{"compound": "BN", "space_group": "F-43m", "system": "C–C defect pair (CB–CB), charge -1, spin 1/2, about C1 symmetry, nucleus: B with 4 N at 1.53 to 1.56 Å, 2.5 Å from the atom with the most spin", "method": "HSE", "remark": "this charge is never the stable one; in a test radical the isotropic part was over 25% off the all-electron value", "smallest-magnitude principal value of the ¹¹B hyperfine tensor [MHz]": 14.6, "principal ¹¹B hyperfine coupling constant with the second-largest absolute value [MHz]": 15.0, "largest-magnitude principal value of A(¹¹B) [MHz]": 20.0, "core-polarization contribution to the ¹¹B isotropic hyperfine coupling constant [MHz]": -1.03}
{"compound": "surface Mo vacancy on C11b MoSi2(101) with Si termination", "system": "unreconstructed, termination with the lowest surface energy", "method": "PBEsol + transition-state theory with r2SCAN vibrations", "remark": "the same calculation in r2SCAN missed its lab check on pure metals' adatoms; its lowest form is Si vacancy plus Si on Mo's site; a lower path may exist; may depend on the cell's size; may not be converged with the cell's size; this ideal face wouldn't be stable in equilibrium", "log₁₀(D∥ / cm² s⁻¹) of the defect at 300 °C, parallel to [010]": -24.2, "log10 of the mass-transfer surface diffusivity δs·Ds in cm^3/s along [010] at 100 °C, stoichiometric composition": -54.8, "log10 of the mass-transfer surface diffusivity δs·Ds in cm^3/s along [010] at 300 °C, stoichiometric composition": -38.6, "log10 of the mass-transfer surface diffusivity δs·Ds in cm^3/s along [010] at 400 °C, stoichiometric composition": -34.1}
{"compound": "isolated gold adatom on the (110) surface of molybdenum subjected to 1.5% tensile biaxial strain", "method": "GGA-PBEsol", "remark": "not checked against measurements", "activation energy for adatom hopping along the easiest direction [eV]": 0.238}
{"compound": "amorphous SiO2 on amorphous InGaZnO4", "system": "O atom (bonded to 1 H at 0.97 Å and 2 In at 2.09 to 2.17 Å; bonded to the added H; 0.9 Å into the amorphous InGaZnO4 from the interface) at a Ga vacancy with added 3 H (charge 0; 3.0 Å into the amorphous InGaZnO4 from the interface) in a stack", "method": "HSE06 ΔSCF", "remark": "atoms' shifts narrowly missed their lab check; one small model of the interface; includes a wider rearrangement of the stack; an unsure alignment; atoms move off their sites", "XPS binding-energy shift of O 1s from the same atom's defect-free value [eV]": 1.38}
{"compound": "a-GaZnO (Ga:Zn = 1:1)", "system": "Zn atom (bonded to 4 O; 3.55 Å from the defect) at interstitial H (charge +1; as a hydroxyl; nearest metals Zn at 2.3 Å, Zn at 2.3 Å, Ga at 2.4 Å, Zn at 2.5 Å and Ga at 3.0 Å)", "method": "r²SCAN", "remark": "not checked against measurements; a learned potential made the glass; without the cell's charged background, about 0.2 eV higher per unit of positive charge; with the core hole its sign may differ", "initial-state Zn 1s core-level binding energy shift relative to the Zn average in the defect-free film [eV]": 0.18, "initial-state ΔBE(Zn 1s) vs. the same atom without the defect [eV]": 0.06}
{"compound": "AlTi2N", "space_group": "P6_3/mmc", "system": "Ti-site Sb (SbTi)", "method": "PBEsol on r2SCAN geometries", "remark": "not checked against measurements", "defect formation energy of dissolved Sb, chemical potentials fixed by bulk Sb and bulk Ti [eV]": 4.14}
{"compound": "dissociation of adsorbed Hf(NH)F2 into adsorbed Hf(NH)F and F on the Hf/N-terminated HfN(100) surface", "method": "optB88-vdW//rev-vdW-DF2", "remark": "the same calculation in rev-vdW-DF2 missed its lab check", "reaction barrier measured from the adsorbed reactant [eV]": 0.85}
{"compound": "CH3CH2OH(ads) → CH3CH2O(ads) + H(ads) on Ru(0001) at a C2H5 precoverage of 4.9 nm⁻²", "system": "slab cell with a surface area of 1.02 nm²", "method": "harmonic transition-state theory on optB88-vdW//rev-vdW-DF2", "remark": "the same calculation in rev-vdW-DF2 missed its lab check on clean surfaces' barriers; the layer has a lower arrangement that the search missed; the layer rearranges into a lower form than its reference; the search may have missed a lower arrangement of the layer; any barrier to entering the layer is left out", "log10(reaction probability per collision from the gas) at 300 °C, site blocking by the layer ignored": -1.5}
{"compound": "beta-Si3N4", "space_group": "P63/m", "system": "Hf on Si's site, charge -2, no free-carrier scattering, 1e20 defects/cm³, averaged over directions", "method": "r2SCAN + T-matrix and Boltzmann transport", "remark": "this method missed its lab check on dopants that give free carriers; the defect's scattering is probably a little low; this method makes the pure crystal's conductivity far too high", "κL at 200 K [W/m·K]": 61.1, "κL at 400 K [W/m·K]": 40.6, "κL at 600 K [W/m·K]": 31.9}
{"compound": "polar orthorhombic (Pca21) Hf0.5Zr0.5O2 with uncompensated vacancies on 1.56% of the O sites", "system": "clamped to the polar phase's (111) plane at 0% biaxial strain, in its own lowest orientation, one quasi-random Hf16Zr16O63 cell", "method": "r2SCAN+rVV10", "volume per cation [Å³]": 33.45, "average in-plane stress (positive = tensile, negative = compressive) [GPa]": 0.2}
{"compound": "diffusion of the interstitial O along the coincidence interface of NiAl(110) with O-terminated α-quartz SiO2(0001)", "system": "domain-matched at 15:8 surface unit cells, 30° twist, SiO2 carrying strains of 2.9% and 0.8%", "method": "GGA-PBEsol", "remark": "the same calculation in r2SCAN missed its lab check; an idealized interface; some host atoms leave their sites in the lowest form", "defect segregation energy, E_seg, from the NiAl bulk to the boundary (negative for attraction) [eV]": -2.94}
{"compound": "S-doped AlP (F-43m, 3.8×10²⁰ cm⁻³, 1.56% of P sites substituted)", "system": "neutral dopants arranged periodically, fixed undoped r2SCAN cell, without spin-orbit interaction", "method": "HSE06 on r2SCAN geometries", "remark": "not checked against measurements", "doping-induced energy shift of the bottom level of the split CB edge manifold [eV]": -0.099, "CB-edge spectral weight in the lowest split level [%]": 32, "energy shift on doping of the second-lowest component of the split conduction band minimum [eV]": -0.018, "CB-edge spectral weight in the 2nd-lowest split level [%]": 67}
{"compound": "O vacancy near the interface of SiO2 on Si3N4 (model 2)", "system": "interface 1, depth 0.6 Å into a-SiO2, 2 silicon neighbors", "method": "HISS", "remark": "one site in one model; a metastable level in HSE06; the same calculation in HSE06 missed its lab check", "+2/+1 CTL referenced to the VBM of amorphous Si3N4 [eV]": 1.20, "+1/0 CTL referenced to the VBM of amorphous Si3N4 [eV]": 1.14}
{"compound": "reaction NiCp(NO)* → Ni(Cp)* + NO* on Ni-terminated δ-Ni2Si(100) (axes b < a < c) precovered with 2.9 N(CH3)2 per nm²", "system": "slab cell with a surface area of 1.05 nm²", "method": "RPBE//rev-vdW-DF2", "remark": "the layer rearranges into a higher form than its reference, and a lower one may exist; an adsorbate's ring lies on the surface, and has nearly left its metal; the barrier may be too high, as the path starts above the reactants' lowest state", "reaction barrier measured from the adsorbed reactant [eV]": 1.07}
{"compound": "AlN", "system": "Zn–Mg defect pair (ZnAl–MgAl), charge +1, spin 3/2, about C1 symmetry, nucleus: Mg with 4 N at 1.98 to 2.25 Å, part of the defect, 2.25 Å from the atom with the most spin", "method": "PBEsol on HSE06 geometries", "remark": "the ground state is unsure", "CQ(²⁵Mg) [MHz]": 14.0, "net spin within the atom's Voronoi cell [electrons]": 0.032}
{"compound": "HfO2", "space_group": "Pca2_1", "system": "H–Y defect pair (H_{i}–Y_{Hf}), charge +1, spin 1/2, about C1 symmetry, nucleus: Hf with 7 O at 2.09 to 2.25 Å, 2.1 Å from the atom with the most spin", "method": "r2SCAN on HSE06 geometries", "remark": "the electron may be partly the host's own", "net spin within the atom's Voronoi cell [electrons]": -0.011}
{"compound": "diamond (C)", "system": "S–B defect pair (SC–BC), charge 0, spin 1/2, about Cs symmetry, nucleus: B with 3 C at 1.55 to 1.56 Å and 1 S at 1.72 Å, part of the defect, 1.72 Å from the atom with the most spin", "method": "r2SCAN on HSE06 geometries", "e²qQ/h for ¹¹B [MHz]": 1.97, "net spin within the atom's Voronoi cell [electrons]": 0.002}
{"compound": "bare θ-TaN(0001), ending in Ta", "system": "ordered monolayer of the amine C12H27N (R-NH2 → RNH2*, R = dodecyl), 5.38 molecules per nm², 2 per cell", "method": "rev-vdW-DF2", "remark": "not checked against measurements", "bare-substrate work function [eV]": 5.32}
{"compound": "layered hexagonal (held flat) GaN with In on 8.33% of the cation sites", "system": "clamped to the wurtzite phase's (0001) plane at -3% biaxial strain, one quasi-random Ga44In4N48 cell", "method": "DFT-LDA", "remark": "the same calculation in HSE06 missed its lab check", "calculated VBM–CBM gap (counting any defect levels) [eV]": 1.31}
{"compound": "H interstitial near where HfO2 meets the (110) face of GaAs", "system": "1.9 Å into the GaAs from interface 2, the lower (110) face of GaAs against HfO2, bonded to 1 As + 1 Ga at charge +1, bonded to 1 Ga at charge -1, Fermi level at the VBM of GaAs, against H2 molecules", "method": "r²SCAN", "remark": "one site in one model; its depth differs with its charge; not checked against measurements", "defect formation energy in charge state +1 [eV]": 0.97}
{"compound": "transition state for diffusion of F into the Al-terminated γ-TiAl(110) surface", "system": "indices of the four-atom cell, the most weakly bound atom of an adsorbed layer of 4.4 F atoms/nm² (3 per cell), with the others left on the surface, between its most stable site on the surface and that up to 2.15 Å deep", "method": "rev-vdW-DF2", "remark": "the saddle leads to a state with another adatom moved", "F z-coordinate relative to the top atoms of the clean slab (positive towards vacuum) [Å]": -1.72, "shortest d(F–Al) [Å]": 1.82, "shortest d(F–Ti) [Å]": 1.96, "nearest-neighbor F–F distance between this atom and the rest of the layer [Å]": 2.36, "QTAIM charge of F [e]": -0.96}
{"compound": "sapphire (Al2O3)", "system": "Si–Mg defect pair (SiAl–MgAl), ground-state configuration in each charge state", "method": "HSE", "remark": "the pair may not be bound; not checked against measurements", "variation in defect formation energy with Fermi level at the top of the valence band, charge state -2, isotropic volume change of -1.5% [meV]": 334, "variation in defect formation energy with Fermi level at the top of the valence band, charge state -2, isotropic volume change of +1.5% [meV]": -338, "change in defect formation energy at -2% biaxial strain in the (001) plane for charge state -2, with the Fermi level at the VBM [meV]": 672, "change in defect formation energy at +2% biaxial strain in the (001) plane for charge state -2, with the Fermi level at the VBM [meV]": -1166, "formation energy at -1% strain under [100] uniaxial stress relative to the unstrained crystal, charge state -2, energetically most favourable orientation, Fermi level at the valence band maximum [meV]": 106, "formation energy at +1% strain under [100] uniaxial stress relative to the unstrained crystal, charge state -2, energetically most favourable orientation, Fermi level at the valence band maximum [meV]": -221}
{"compound": "3C-SiC", "system": "vacancy–P defect pair (VSi–PSi), 3C polytype, charge state -1, S = 1, approximately Cs symmetry", "method": "r2SCAN on HSE06 geometries", "integrated spin density summed over all C sites [electrons]": 1.94, "integrated spin density summed over all P sites [electrons]": 0.00, "integrated spin density summed over all Si sites [electrons]": 0.06}
{"compound": "B3-type GaN with cation-site occupancies of 8.33% Li and 8.33% Ta", "system": "stress-free, Ga40Li4Ta4N48 SQS supercell, one configuration", "method": "HSE06 on r2SCAN+rVV10 geometries", "remark": "not checked against measurements", "ΔE_VBM with respect to the wurtzite phase (aligned at anion sites) [eV]": 0.46, "conduction-band offset relative to the wurtzite phase, aligned at the anions [eV]": 0.32}
{"compound": "bare Co(0001) surface", "system": "N atom (in C6H18N3Ti; bonded to 2 C and Ti; one of 2 alike) of the adsorbed product of the step Ti(NMe2)4 → Ti(NMe2)3* + NMe2*, θ = 1.19 nm⁻²", "method": "r2SCAN on r2SCAN+rVV10 geometries", "remark": "the product may have lower forms; the hole is probably overscreened in this small cell", "Q_Bader of N (final state, incl. core-hole charge) [e]": -1.18, "Bader electron gain ΔN of the adsorbate in response to core ionization (overestimates the transferred charge)": 0.75}
{"compound": "gas-phase proton-transfer reaction Nb(OH)2Cl3 + H2O → Nb(OH)3Cl2 + HCl", "method": "CCSD(T)//ωB97X-D3(BJ)", "remark": "the same calculation in ωB97M-V missed its lab check on activation energies; its basis overbinds saddles with such heavy atoms, so the barrier is probably too low", "H(TS) − H(separated reactants) at 298 K on the singlet (S = 0) surface [kJ/mol]": 7.7}
{"compound": "gas-phase reaction Ru(cod)(CO)2 + SiH2Cl2 → RuH(SiHCl2)(cod)(CO)2", "system": "cod: 1,5-cyclooctadiene", "method": "r2SCAN-D4//ωB97X-D3(BJ)", "remark": "the same calculation in ωB97M-V missed its lab check on activation energies", "H(TS) − H(separated reactants) at 298 K on the singlet (S = 0) surface [kJ/mol]": -14.0}
{"compound": "otherwise H-passivated Ge(001)-(2×1) surface", "system": "band of the wag of H bonded to B and Ge (mixed with the rock of BH2 bonded to two Ge; twist of BH2 bonded to two Ge; one mode per cell) at the reacting site after the step B2H6(g) → BH3* + BH3(g) (at the two atoms of one dimer (bare Ge and bare Ge)), 2.6 nm² per periodic cell", "method": "rev-vdW-DF2", "remark": "the product may have lower forms", "wave number (harmonic) [1/cm]": 349}
{"compound": "bare (100)-oriented TiN surface", "system": "ordered monolayer of the sulfonic acid C4H10O3S (R-SO3H → RSO3* + ½ H2, R = butyl), coverage 3.2 molecules nm⁻², 2 per surface cell", "method": "rev-vdW-DF2", "remark": "not checked against measurements", "grafting energy per molecule from the vapour onto the ungrafted surface (favourable when negative) [eV]": -2.95, "reaction energy per unit area relative to the uncoated surface and gas-phase molecules (negative = favorable) [eV/nm²]": -9.5, "bare-substrate work function [eV]": 3.19}
{"compound": "VSi2", "space_group": "P6_222", "system": "P_{i} migration, kick-out path with P replacing lattice Si, slowest axis, lying in the (001) plane", "method": "PBEsol + harmonic transition-state theory on rescaled r2SCAN geometries and vibrations", "remark": "not checked against measurements; one saddle of the network is mostly a move of host atoms, with an assumed prefactor; a lower path may have been missed; most of the impurity would be trapped at vacancies, so a measured diffusivity would be lower", "log₁₀ D (D in m²/s) at 100 °C": -24.3, "log₁₀ D (D in m²/s) at 400 °C": -16.2, "log₁₀ D (D in m²/s) at 800 °C": -12.5, "apparent activation energy of the diffusion coefficient at 400 °C [eV]": 1.33, "common logarithm of the diffusion frequency factor D₀ in m²/s at 400 °C": -6.2}
{"compound": "MgZnSe2", "space_group": "P-4m2", "system": "Sb on Mg's site, an ordered alloy", "method": "HSE", "remark": "a charge may not be stable", "maximum stable charge state [e]": 3}
{"compound": "gas-phase reaction LaCp2(vinyl) → LaCp2 + vinyl", "method": "a collision-limit estimate on PBE0-D3(BJ)", "remark": "not checked against measurements", "upper limit of log10 k∞ (k∞ in s⁻¹) at 200 °C": -15.1, "upper limit of log10 k∞ (k∞ in s⁻¹) at 300 °C": -9.1, "upper limit of log10 k∞ (k∞ in s⁻¹) at 400 °C": -4.8}